{"formula": "ZrTiZnAl", "sg": "P4mm", "xc": "r2SCAN", "imaginary part of the dielectric constant due to interband transitions at 3 eV": 13, "imaginary part of the dielectric constant due to interband transitions at 5 eV": 8.8}
{"formula": "Ca2Pt7GaSi3", "sg": "I-4m2", "xc": "r2SCAN", "imaginary part of the dielectric constant due to interband transitions at 0.5 eV": 31, "imaginary part of the dielectric constant due to interband transitions at 0.75 eV": 29, "imaginary part of the dielectric constant due to interband transitions at 1 eV": 34, "imaginary part of the dielectric constant due to interband transitions at 1.25 eV": 30, "imaginary part of the dielectric constant due to interband transitions at 1.5 eV": 29, "imaginary part of the dielectric constant due to interband transitions at 2 eV": 26}
{"formula": "La3ScMg2", "sg": "P4/mmm, No. 123", "xc": "r2SCAN", "imaginary part of the dielectric constant due to interband transitions at 0.5 eV": 55, "imaginary part of the dielectric constant due to interband transitions at 0.75 eV": 44, "imaginary part of the dielectric constant due to interband transitions at 1 eV": 39, "imaginary part of the dielectric constant due to interband transitions at 1.25 eV": 33, "imaginary part of the dielectric constant due to interband transitions at 1.5 eV": 26, "imaginary part of the dielectric constant due to interband transitions at 2 eV": 19}
{"formula": "RhPtP", "sg": "F-43m, No. 216", "xc": "r2SCAN", "imaginary part of the dielectric constant due to interband transitions at 0.5 eV": 12, "imaginary part of the dielectric constant due to interband transitions at 0.75 eV": 21, "imaginary part of the dielectric constant due to interband transitions at 1 eV": 28, "imaginary part of the dielectric constant due to interband transitions at 1.25 eV": 26, "imaginary part of the dielectric constant due to interband transitions at 1.5 eV": 24, "imaginary part of the dielectric constant due to interband transitions at 2 eV": 19}
{"formula": "Fe9ZnGe2", "sg": "I4/mmm, No. 139", "xc": "r2SCAN", "imaginary part of the dielectric constant due to interband transitions at 3 eV": 15, "imaginary part of the dielectric constant due to interband transitions at 5 eV": 7.3}
{"formula": "YPd4CuSn2", "sg": "R-3m, No. 166", "xc": "r2SCAN", "imaginary part of the dielectric constant due to interband transitions at 3 eV": 8.6, "imaginary part of the dielectric constant due to interband transitions at 5 eV": 6.8}
{"formula": "ZrTaAlC", "sg": "P-6m2, No. 187", "xc": "r2SCAN", "imaginary part of the dielectric constant due to interband transitions at 3 eV": 12, "imaginary part of the dielectric constant due to interband transitions at 5 eV": 10}
{"formula": "YCu6Au6", "sg": "Immm", "xc": "r2SCAN", "imaginary part of the dielectric constant due to interband transitions at 3 eV": 10, "imaginary part of the dielectric constant due to interband transitions at 5 eV": 4.7}
{"formula": "Al2SiO", "sg": "I-42d, No. 122", "xc": "r2SCAN", "imaginary part of the dielectric constant due to interband transitions at 0.5 eV": 0.01, "imaginary part of the dielectric constant due to interband transitions at 0.75 eV": 0.71, "imaginary part of the dielectric constant due to interband transitions at 1 eV": 1.8, "imaginary part of the dielectric constant due to interband transitions at 1.25 eV": 2.9, "imaginary part of the dielectric constant due to interband transitions at 1.5 eV": 15, "imaginary part of the dielectric constant due to interband transitions at 2 eV": 18}
{"formula": "Ca12Bi4N3Se", "sg": "Im-3m, No. 229", "xc": "r2SCAN+rVV10", "imaginary part of the dielectric constant due to interband transitions at 0.5 eV": 11, "imaginary part of the dielectric constant due to interband transitions at 0.75 eV": 1.4, "imaginary part of the dielectric constant due to interband transitions at 1 eV": 1.7, "imaginary part of the dielectric constant due to interband transitions at 1.25 eV": 2.1, "imaginary part of the dielectric constant due to interband transitions at 1.5 eV": 0.84, "imaginary part of the dielectric constant due to interband transitions at 2 eV": 2.1}
{"formula": "NiMn2Se4", "sg": "Fd-3m", "xc": "r2SCAN", "imaginary part of the dielectric constant due to interband transitions at 0.5 eV": 47, "imaginary part of the dielectric constant due to interband transitions at 0.75 eV": 30, "imaginary part of the dielectric constant due to interband transitions at 1 eV": 17, "imaginary part of the dielectric constant due to interband transitions at 1.25 eV": 10, "imaginary part of the dielectric constant due to interband transitions at 1.5 eV": 8.5, "imaginary part of the dielectric constant due to interband transitions at 2 eV": 8.7}
{"formula": "Ba3Rh4Zn4", "sg": "I-43m", "xc": "r2SCAN", "imaginary part of the dielectric constant due to interband transitions at 3 eV": 9.1, "imaginary part of the dielectric constant due to interband transitions at 5 eV": 5.2}